Simulation summary

[DFT (r2SCAN)] CuV (No. 11): net magnetic moment = 0.00 μB per atom
[DFT (r2SCAN)] AlNi₉Mn₂ (No. 123): site moments (Mn) = 3.52 μB, site moments (Al) = -0.05 μB
[DFT (r2SCAN)] Zn₃IrY₃ (No. 12), Mössbauer signal from 193Ir nuclei: isomer shift against Ir metal (Ir) = 1.65 mm/s
[DFT (r2SCAN)] Hf3Cu4Sn2 (P-62m): permittivity at 633 nm (ε1) = 5.7, permittivity at 633 nm (ε2) = 25